We ran r2SCAN on MgPb$_{3}$Se$_{2}$Te$_{2}$ (space group Cmmm, #65) and found that its atomic volume is 30.1 A^3/atom.
We ran PET-OMat-S (machine-learned potential) on V$_{4}$Co$_{5}$Sb$_{5}$ (space group I-4, #82) and found that its atomic volume is 17.1 A^3/atom.
We ran HSE06 on TiGeO$_{4}$ (space group I-4, #82) (biaxially strained by -0.75% in the (001) plane) and found that its computed lowest direct band-gap energy E$_{dir}$ is 6.399 eV.
We ran PBEsol+DMFT on Co$_{6}$AgRu$_{2}$Al$_{6}$ (space group Fmmm, #69) and found that its largest persistent d-electron local moment in the paramagnet is 0.719 Bohr magnetons, its largest equal-time local magnetic moment of any d shell is 1.515 Bohr magnetons and its ratio of the quasiparticle effective mass to the band mass is 2.447.
We ran optB88-vdW on Ta7Co (space group Pm-3) and found that its electronic DOS in a window of about ±0.2 eV centered on the Fermi energy is 1.023 states/eV per atom.
We ran PBEsol on Hf$_{2}$FeSi$_{2}$ (space group C2/m, #12) and found that its electronic DOS in a window of about ±0.2 eV centered on the Fermi energy is 0.502 states/eV per atom.
When SbAl$_{4}$PAs$_{4}$ (space group Imm2, #44) (under an applied pressure of 2 GPa) is calculated with r2SCAN, the atomic volume is 23.6 A^3/atom.
We ran LDA (VWN) on RuPt$_{6}$Ni (space group P4/mmm, #123) and found that its net magnetization is 0.05 μB per atom.
We ran HSE06@PBE on HfGeSi2O8 (space group P3) and found that its computed energy gap is 6.43 eV.
We ran MVS on Mo$_{2}$Ir$_{3}$Co$_{3}$ (space group Pm, #6) and found that its net magnetization is 0.42 μB per atom.
When Sr$_{3}$Al$_{3}$Ge$_{2}$TaO$_{14}$ (space group P321, #150) is calculated with SevenNet-0+D3(BJ) (machine-learned potential), the atomic volume is 13.3 A^3/atom.
We ran SevenNet-0 (machine-learned potential) on TbPd4Au (space group F-43m, no. 216) and found that its longitudinal wave velocity of the polycrystalline aggregate is 3.764 km s⁻¹, its polycrystalline shear wave velocity is 1.564 km s⁻¹ and its elastic Debye temperature θ$_{D}$ is 201.2 K.
We ran MS1 on Lu3IrO (space group R-3c) (remark: doubtful: it includes the strain energy of another functional's geometry) and found that its formation energy is -1.56 eV per atom.
We ran vdW-DF-cx on Nb$_{6}$Si$_{2}$BC (space group C2/m, #12) and found that its electronic DOS in a window of about ±0.2 eV centered on the Fermi energy is 0.409 states/eV per atom.
We ran PBEsol on ScCoC2 (space group Amm2) and found that its formation energy is -0.41 eV per atom.
When CoNi$_{2}$Pt$_{3}$Al$_{6}$ (space group Pm, #6) is calculated with r2SCAN+rVV10, the electronic DOS in a window of about ±0.4 eV centered on the Fermi energy is 0.440 states/eV per atom.